Calculated properties

We ran SCAN on α-MgSO<sub>4</sub> (-0.75% uniaxial deformation along [010]) and found that its hole conductivity effective mass (directional harmonic mean) is 2.093 m_e.
When Hf<sub>2</sub>Zr<sub>2</sub>S<sub>3</sub>Se<sub>5</sub> (P3m1, #156) (ε<sub>biax</sub> = +3% in the (0001) plane) is calculated with r2SCAN meta-GGA, the hole conductivity effective mass (directional harmonic mean) is 0.562 m_e.
When Sn2GeSiO8 (Cmmm) is calculated with DFT-LDA, the hole conductivity effective mass (directional harmonic mean) is 1.375 m_e.
We ran DFT-LDA on monoclinic ordered GeS0.2Se0.2Te0.6 (#8) (uniaxial [010] strain of +2%) (remark: doubtful: the gap is so narrow that the bands may be inverted) and found that its hole conductivity effective mass (directional harmonic mean) is 0.133 m_e.
We ran DFT (PBE) on HfZrTi<sub>2</sub>O<sub>8</sub> (Pm, #6) (shear strain of +1.5% between the [100] and [010] directions) (remark: doubtful) and found that its hole conductivity effective mass (directional harmonic mean) is 6.088 m_e.
We ran r2SCAN meta-GGA on TiBi<sub>2</sub>S<sub>6</sub> (Fdd2, #43) and found that its hole conductivity effective mass (directional harmonic mean) is 0.767 m_e.
We ran DFT (PBE) on AsNbO<sub>4</sub> (Pna2<sub>1</sub>, #33) (uniaxial [001] strain of +2.4%, laterally clamped) and found that its hole conductivity effective mass (directional harmonic mean) is 4.000 m_e.
We ran PBE+D4 on GaAlAsSb (P3m1, #156) (ε<sub>biax</sub> = +1% in the (0001) plane) (remark: doubtful: the gap is so narrow that the bands may be inverted) and found that its hole conductivity effective mass (directional harmonic mean) is 0.127 m_e.
When SbNbO4 (Cmmm) is calculated with DFT-LDA (remark: doubtful), the hole conductivity effective mass (directional harmonic mean) is 0.984 m_e.
We ran RPBE on a two-dimensional structure of GaSe (remark: doubtful) and found that its hole conductivity effective mass (directional harmonic mean) is 3.670 m_e.
We ran DFT (PBEsol) on Ge2HfSnO6 (I4mm) (at 6 GPa) and found that its hole conductivity effective mass (directional harmonic mean) is 0.928 m_e.
We ran DFT (PBE) on InAlN<sub>2</sub> (P3m1, #156) and found that its hole conductivity effective mass (directional harmonic mean) is 0.427 m_e.
When Lu<sub>4</sub>PO<sub>4</sub>Cl (C2/m, #12) is calculated with DFT (PBE) (remark: doubtful), the hole conductivity effective mass (directional harmonic mean) is 0.336 m_e.
We ran DFT-LDA on HfGeO<sub>4</sub> (P-4m2, #115) (external pressure of 16 GPa) (remark: doubtful) and found that its hole conductivity effective mass (directional harmonic mean) is 1.467 m_e.
When NaSbSeTe (R3m, #160) is calculated with DFT (PBE) (remark: doubtful), the hole conductivity effective mass (directional harmonic mean) is 0.557 m_e.
When Ge<sub>3</sub>SiO<sub>8</sub> (C2, #5) (+2% uniaxial deformation along [100]) is calculated with DFT (PBE) (remark: doubtful), the hole conductivity effective mass (directional harmonic mean) is 2.916 m_e.